Computed values

According to RPBE ΔSCF on r²SCAN+rVV10 geometries, a surface Ru atom (bonded to 6 Al and 4 Ru, and to F of the adsorbate; level with the adsorbate-free surface's top heavy atom) beside reacted XeF2 (split into Xe (on Ru), F (on Al) and F (on Al and Ru)) on pristine RuAl (110) facet (at a coverage of 1.00/nm²) (remark: its lab check passed, but had no case like this; other products may be lower) has a core-level Ru 3d5/2 binding-energy shift (relative to the substrate's own line) of -0.15 eV.